Simulation summary

r2SCAN+rVV10 gives bis(cyclopentadienyl)dimethylhafnium adsorbed on a full inhibitor layer of acetylacetone (enol) (bound by Hacac → C5H7O2* + ½ H2; 2.7 per nm²), less one molecule per cell, on bare W(110) (1.48 nm² cell) (remark: not checked against measurements) a ΔE_ads for the molecularly adsorbed state (negative = stable) of -1.90 eV.
r2SCAN ΔSCF on r2SCAN+rVV10 geometries predicts that an N atom (in F2N; bonded to 2 F, and to C of the surface) of reacted NF3 (split into CH3F2N (with CH3 from the slab, with no bond to the surface) and F (on Si)) on α-cristobalite SiO2(101) with a surface Si–CH3 density of 4.9 nm⁻² (surface coverage 0.61 nm⁻²) (remark: not checked against measurements; other products may be lower; less sure, as electrons probably drifted into a level that the hole pulls down) has a shift in N 1s core ionisation energy relative to nitrogen attached to 3 F in NF3 gas of -4.95 eV and a final-state relaxation contribution to the N 1s chemical shift from nitrogen bonded to 3 fluorine atoms in the free NF3 molecule of -1.36 eV.
r2SCAN+rVV10 predicts that an antiparallel bilayer of PtSe2 on HfSe2 with its upper layer shifted 5/6 of the cell's long diagonal from AbC CbA stacking (sites lettered from the bottom, anions in capitals, strained to a common lattice, AbC AcB is at 1/3) (remark: not checked against measurements) has an E − E(AbC AcB) of 57.71 meV per unit cell, a van der Waals gap (distance between facing atomic planes) of 3.497 Å and an electrostatic potential jump from the vacuum below to the vacuum above of 25.4 mV.
RPBE on rescaled r2SCAN geometries predicts that a freestanding NW (wire axis ∥ [100], D = 0.96 nm) of AlIr [Pm-3m] (Al8Ir8 per period, 16 atoms in total) has a DOS at EF of 0.428 states/(eV atom).